DFT results

[RPBE//rev-vdW-DF2] elementary step CH3CH(CH2)NCHCHNCH(CH3)CH3* → CH3CH(CH3)NCHCHNC(CH2)CH3* + H* on the Ni-terminated (100) surface of δ-Ni2Si (axes b < a < c): energy barrier for the surface reaction from the adsorbed initial state = 1.08 eV
[r2SCAN+rVV10//rev-vdW-DF2] CH3CNHCH3(a) → CH3CNHCH2(a) + H(a) on the Ru(0001) facet (remark: the same calculation in rev-vdW-DF2 missed its lab check): energy barrier for the surface reaction from the adsorbed initial state = 0.77 eV
[rev-vdW-DF2] CHCNCH(a) → CHNC(a) + CH(a) on the iridium (111) surface (remark: this method missed its lab check): energy barrier for the surface reaction from the adsorbed initial state = 1.19 eV
[r2SCAN+rVV10//rev-vdW-DF2] dissociation of cyclo[CH2CH2CHCHCH]* into CpH* and H* on the Mo(110) surface (remark: the same calculation in rev-vdW-DF2 missed its lab check): energy barrier for the surface reaction from the adsorbed initial state = 0.14 eV
[RPBE//rev-vdW-DF2] surface reaction SiH2Br_ads → SiHBr_ads + H_ads on C54-type TiSi2(131) terminated by both Si and Ti atoms (axis convention a < b < c) (remark: the barrier may be too low, as DFT didn't follow the whole path): energy barrier for the surface reaction from the adsorbed initial state = 0.42 eV
[RPBE//rev-vdW-DF2] breakdown of CCHCHCCHC* into CCHCHC* and CHC* on an Rh(111) surface carrying a preadsorbed I layer of 3.0 atoms per nm², cell cross-section 1.01 nm^2: energy barrier for the surface reaction from the adsorbed initial state = 1.81 eV, reverse activation energy relative to the separately adsorbed products = 1.55 eV, change in transition-state energy from the clean surface, with both energies relative to the gas = 0.76 eV
[optB88-vdW//rev-vdW-DF2] MoO(NH)Cl2* dissociation to MoO(NH)Cl* and Cl* on the Mo/N termination of β-Mo2N(001) (remark: the same calculation in rev-vdW-DF2 missed its lab check; the program warned about an electronic state): energy barrier for the surface reaction from the adsorbed initial state = 0.34 eV
[rev-vdW-DF2] SiHBr* → SiH* + Br* on the Mo/Si-terminated (110) surface of tetragonal MoSi2 (remark: this method missed its lab check): energy barrier for the surface reaction from the adsorbed initial state = 0.17 eV
[optB88-vdW//rev-vdW-DF2] the reaction Al(CH3)2ClF* → Al(CH3)2Cl* + F* on Al-terminated RuAl(100) (remark: the same calculation in rev-vdW-DF2 missed its lab check): energy barrier for the surface reaction from the adsorbed initial state = 0.59 eV